With PBEsol, we obtain for neutral Va<sub>Pt</sub> (site 3 of 5) in MoCoPt<sub>14</sub> (space group P4/mmm) (32-atom supercell) (remark: doubtful) a net spin magnetization integrated over the cell of 6.372 Bohr magnetons.
Calculations on Cr2Ru4BeSn (space group P4/mmm) with MACE-MPA-0 (machine-learned potential) yield a volume per atom of 13.5 Å³ per atom.